Simulation summary

With DFT-HSE06, we obtain for Sc on Mg's site next to a vacancy of Mg in MgO (Fm-3m) (charge +2, spin 3/2, about C2v symmetry, nucleus: Sc with 6 O at 2.05 to 2.17 Å, part of the defect, 3.57 Å from the atom with the most spin) (remark: not checked against measurements) a scandium-45 quadrupole coupling constant (QCC) of 6.70 MHz and a η_Q of 0.84. Calculations on a pair made of Sc incorporated on the Zr sublattice and Ti incorporated on the Zr sublattice in monoclinic ZrO2 (charge 0, spin 1/2, about C1 symmetry, nucleus: Sc with 7 O at 2.12 to 2.34 Å, part of the defect, 2.19 Å from the atom with the most spin) with PBEsol on HSE06 geometries (remark: not checked against measurements; a lower, rearranged state exists) yield a scandium-45 quadrupole coupling constant (QCC) of 14.8 MHz. Calculations on Sc incorporated on the Ge sublattice in rutile GeO2 (charge 0, spin 1/2, about Cs symmetry, nucleus: Sc with 6 O at 1.96 to 2.16 Å, part of the defect, 2.16 Å from the atom with the most spin) with DD-PBE0 on HSE06 geometries (remark: not checked against measurements) yield a scandium-45 quadrupole coupling constant (QCC) of -23.7 MHz.